Calculations on Cs2TcBr2Cl4 (C2/m) with r2SCAN+rVV10 yield an electron effective mass m* of 19.00 m₀.
Calculations on CsRbRu2O8 (C2/m) with r2SCAN meta-GGA yield an electron effective mass m* of 14.00 m₀.
Calculations on Mg2MnSnO6 (R3) with r2SCAN+U yield an electron effective mass m* of 2.10 m₀.
Calculations on Ni4Ta2O9 (P-3c1) with r2SCAN+U yield an electron effective mass m* of 12.00 m₀.
With r2SCAN+rVV10, we obtain for Cs2Ce2Se5 (Cmce) an electron effective mass m* of 33.00 m₀.
With r2SCAN+rVV10, we obtain for C4H6O6 (P-1) an electron effective mass m* of 2.30 m₀.
With r2SCAN meta-GGA, we obtain for Cu4(NH3)(CN2)2 (P6_3mc) an electron effective mass m* of 1.30 m₀.
Calculations on Ca5Mo2N7 (P-1) with r2SCAN meta-GGA yield an electron effective mass m* of 2.40 m₀.
Calculations on vanadium pentoxide (Cc) with r2SCAN meta-GGA yield an electron effective mass m* of 1.50 m₀.
With r2SCAN+rVV10, we obtain for InSiSe3 (P-31m) an electron effective mass m* of 0.16 m₀.
With r2SCAN+rVV10, we obtain for FrCuPaS3 (Cmcm) an electron effective mass m* of 7.40 m₀.
Calculations on Tl2BeSnS4 (I-4) with r2SCAN+rVV10 yield an electron effective mass m* of 1.20 m₀.
With r2SCAN meta-GGA, we obtain for Na2CaPaS4 (P2/m) an electron effective mass m* of 3.90 m₀.
With r2SCAN meta-GGA, we obtain for CaAl2Se2S2 (Cccm) an electron effective mass m* of 0.74 m₀.
With r2SCAN meta-GGA, we obtain for NaLi2GdBi2 (P-3m1) an electron effective mass m* of 0.53 m₀.
With r2SCAN+rVV10, we obtain for C5H8LiNO4 (P212121) an electron effective mass m* of 6.20 m₀.
With r2SCAN+rVV10, we obtain for C12H12F6N4Si (P-1) an electron effective mass m* of 2.70 m₀.
With r2SCAN+rVV10, we obtain for Cd(SH)I (Pmn2_1) an electron effective mass m* of 0.29 m₀.
Calculations on C17H13FN2OS (P-1) with r2SCAN+rVV10 yield an electron effective mass m* of 2.80 m₀.
With r2SCAN meta-GGA, we obtain for AgZn2InS4 (I-42m) an electron effective mass m* of 0.18 m₀.
Calculations on Rb4Sm3NpS8 (R-3m) with r2SCAN+rVV10 yield an electron effective mass m* of 0.56 m₀.
Calculations on Cs2LiRhI6 (P-3m1) with r2SCAN+rVV10 yield an electron effective mass m* of 0.97 m₀.
Calculations on Hg2PBrCl (C2/m) with r2SCAN+rVV10 yield an electron effective mass m* of 0.33 m₀.
With HSE06 hybrid DFT, we obtain for trivanadium tetrasulfide (P6_3/m) an electron effective mass m* of 2.80 m₀.